According to DD-PBE0 on HSE06 geometries, Ti on Zr's site next to a vacancy of O in monoclinic ZrO2 [P21/c] (charge +1, spin 1/2, on the O site with 3 Zr at a mean 2.09 Å, about C1 symmetry, nucleus: Zr with 7 O at 2.07 to 2.31 Å, 3.34 Å from the atom with the most spin) (remark: not checked against measurements) has a quadrupole interaction constant eQV_zz/h for zirconium-91 of -32.6 MHz.
According to rev-vdW-DF2 on r2SCAN+rVV10 geometries, the reaction Ge-O + CH3OH → Ge-OCH3 + H-O of one molecule with one Ge-O bond in glassy GeO2 (attack on Ge bonded to 4 O, cleaving one typical 1.74 Å bond to O that bridges 2 Ge at 126°) (remark: the same calculation in r2SCAN+rVV10 missed its lab check on reaction energies; a learned potential made the glass) has a net reaction energy E_rxn (reference: molecule in vacuum and empty glass matrix, negative values favorable) of 0.55 eV.
According to DD-PBE0 on HSE06 geometries, a Ca_Al-F_O pair in α-Al2O3 (charge +2, spin 1, about C1 symmetry, nucleus: O with 3 Al at 1.86 to 1.96 Å, 1 O at 2.13 Å and 1 Ca at 2.14 Å, 2.13 Å from the atom with the most spin, mean of 2 alike) has an a_iso(¹⁷O) of -36.4 MHz, a uniaxial hyperfine constant b of the oxygen-17 nucleus (A∥ = a + 2b) of -36.9 MHz, a ¹⁷O quadrupole coupling constant of -7.08 MHz and a net spin within the atom's Voronoi cell of 0.440 electrons.
According to r2SCAN on HSE06 geometries, Os_Si in β-Si3N4 (charge +2, spin 1, about Cs symmetry, nucleus: Si with 4 N at 1.71 to 1.80 Å, 3.26 Å from the atom with the most spin, mean of 2 alike) (remark: the ground state is unsure; the isotropic part lacks core polarization) has an isotropic ²⁹Si hyperfine parameter A_iso of -6.59 MHz and a b(²⁹Si) (A∥ = a + 2b) of -1.17 MHz.
At the harmonic transition-state theory on r2SCAN+rVV10//rev-vdW-DF2 level, HCl* → Cl* + H* on Si-terminated Mo3Si(110) with 8.9 C/nm² precoverage (supercell area of 1.35 nm²) (remark: the same calculation in rev-vdW-DF2 missed its lab check on clean surfaces' barriers; the surface itself rearranges; may include a further rebuilding of the surface; any barrier to entering the layer is left out) shows a log10(reaction probability per collision from the gas) at 300 °C, site blocking by the layer ignored of -0.6.
At the PBE0-D3(BJ)/SMD//B3LYP-D4 level, the aqueous reaction Si(NH2)2(OH)-NHSiH3 + HF + CH3COOH (Si–N cleavage, silicon nitride cluster model) (3 additional explicit water molecules, 1 M preassociated etchant, associative pathway) (remark: this method missed its lab check; probably overstates the barrier, as another protonated group would leave first; ωB97M-V's Si-N barriers are far below those from measured etch rates) shows a Gibbs free energy barrier at 25 °C (largest rise from the reactants or any preceding minimum) of 26.0 kJ mol⁻¹ and a common logarithm of the transition-state theory (TST) rate per bond per second with 1 molar pre-associated etchant at 25 °C of 8.2.
At the RPBE//rev-vdW-DF2 level, N2 adsorbed on Rh(111) precovered with 1.9 (Cp) per nm² (1.57 nm² cell) (remark: the same calculation in rev-vdW-DF2 missed its lab check on clean surfaces) shows an energy of adsorption (negative = exothermic) of -0.14 eV.
At the PBEsol ΔSCF on r2SCAN+rVV10 geometries level, a surface Hf atom (bonded to 6 O, and to Cl of the adsorbate; 1.9 Å below the adsorbate-free surface's top heavy atom; one of 2 alike) beside reacted PCl3 (split into Cl2P (on Hf and O) and Cl (on Hf)) on HfO2(-111) (monoclinic, hydroxylated, 2.3 terminal OH nm⁻² + 2.3 bridging OH nm⁻²) (surface concentration Γ = 0.76 nm⁻²) (remark: its lab check passed, but had no case like this; its calibration, in a metal, may not carry over; other products may be lower; less sure for a transition metal in a compound) shows a Hf 4f7/2 binding energy (referenced to the vacuum level of the adsorbate-free surface, calibrated to one measured line) of 20.99 eV.
At the HSE06//r2SCAN+rVV10 level, the reaction Cl(g) → Cl(surface) on Ge(111), with one Cl on each top Ge atom, after adsorbing 6.4 Cl per nm² (1.25 nm² cell) (remark: r2SCAN+rVV10 missed its lab check on metals; a rebuilt layer, which a real surface needn't reach) shows an integral reaction energy at this coverage, averaged from zero coverage of -2.25 eV.
According to r2SCAN on HSE06 geometries, Hg_Mg in cubic MgO [Fm-3m] (charge -1, spin 1/2, about Oh symmetry, nucleus: Mg with 6 O at 1.93 to 2.13 Å, 4.29 Å from the atom with the most spin, mean of 6 alike) (remark: the isotropic part lacks core polarization) has an isotropic HFCC of magnesium-25 of -6.56 MHz and a b(²⁵Mg) = (A∥ − a)/2 of -0.34 MHz.
At the r2SCAN on HSE06 geometries level, a B_Al-S_N pair in wurtzite AlN (charge 0, spin 1/2, about Cs symmetry, nucleus: Al with 4 N at 1.90 to 1.93 Å, 3.12 Å from the atom with the most spin, mean of 2 alike) (remark: this charge is never the stable one) shows a net spin within the atom's Voronoi cell of 0.016 electrons.
At the r2SCAN on r2SCAN+rVV10 geometries level, a C atom (bonded to 3 H and Al) of intact adsorbed AlMeCl2 on pristine NiSi(010) in the Pnma setting with b as the smallest lattice parameter (surface concentration Γ = 0.89 nm⁻²) (remark: the thin slab distorts; the surface is metastable, as it has a lower form; at best metastable, as a reacted form is lower; a charge-transfer final state, so the main line may lie higher) shows a Bader charge on C in the core-hole state, including the charge of the hole of -1.36 e and a Bader electron gain ΔN of the adsorbate in response to core ionization (overestimates the transferred charge) of 0.48.